{"formula": "amorphous Al2O3 with 7.2 OH per nm²", "case": "Al atom (bonded to 3 Cl, and to O of the surface) of intact adsorbed AlCl3, coverage 0.90 per nm²", "xc": "r²SCAN ΔSCF on r²SCAN+rVV10 geometries", "remark": "its lab check passed, but had no case like this; one small patch, and a learned potential made the glass; the surface is metastable, as it has a lower form; a bond of the surface opens", "XPS chemical shift of Al 2p3/2 from the substrate component [eV]": 0.84, "initial-state contribution to the substrate-referenced aluminum 2p3/2 binding-energy shift [eV]": 0.75, "Al 2p3/2 XPS shift due to final-state effects, measured from the substrate's own peak [eV]": 0.09}